Within HSE06, a (10-10)-oriented surface of hexagonal Zn3Pd2Sc3 (P-62m, No. 189) (d_slab = 17.9 Å) is found to have a mean density of states in a window of roughly ±0.2 eV centred on EF of 0.573 states/eV per atom.